Calculations on a (10-10) slab of Ta2Fe3Co intermetallic (space group P6_3/mmc) (4.1 Å film) with HSE03 (remark: doubtful: it includes the strain energy of another functional's geometry) yield a surface energy of 2.50 J/m². Calculations on I substituting for Br in cubic CsYbBr3 (1 in 24) with PET-OMat-S+D3(BJ) (machine-learned potential) yield a substitution energy of 0.69 eV. With TM, we obtain for the niobium gallium nitride Nb2GaN (space group P6_3/mmc) (remark: doubtful: it relaxed to a cell whose proportions differ from the given one's by over 8%) a density of states within about 0.4 eV of the Fermi level of 0.343 states/eV per atom. With r2SCAN, we obtain for the cadmium iron sulfide Cd25Fe2S27 (space group R3m) (far pair) (remark: doubtful: the moment doesn't fit the electron count, so bands are partly filled on this k-mesh) a computed widest gap near the Fermi level of 0.546 eV and a computed gap between filled and empty levels of 0.000 eV. Calculations on a (010) slab of ordered AgCl0.5Br0.5 (space group Fmm2) (11.8 Å film) with MGGAC yield a computed smallest direct gap of 2.534 eV. With MGGAC, we obtain for a neutral native Te interstitial in magnesium cadmium mercury telluride Mg2CdHg4Te7 (space group Cm) (42-atom cell) a computed widest gap near the Fermi level of 1.144 eV and a computed gap between filled and empty levels of 1.144 eV. Calculations on neutral antisite Ga on the As sublattice in GaAl3P3As (space group Amm2) (32-atom cell, from the pure elements) with HSE06 (remark: doubtful: it includes the strain energy of another functional's geometry) yield a formation energy of 3.29 eV. With SCAN, we obtain for the tantalum molybdenum oxide TaMoO4 (space group I4_1md) (remark: doubtful: it includes the strain energy of another functional's geometry) a formation energy of -2.50 eV per atom.